Calculations on a Si vacancy near the interface of nitrided SiO2 on the polar faces of 4H-SiC (0.6 Å into the 4H-SiC from interface 1, the Si face, (0001), of 4H-SiC against nitrided SiO2, at a site bonded to 3 C + 1 N) with HISS (remark: one site in one model; one charge is only metastable; the same calculation in HSE06 missed its lab check) yield a position of the -3/-4 charge transition level relative to the valence-band maximum of 4H-SiC of 4.06 eV.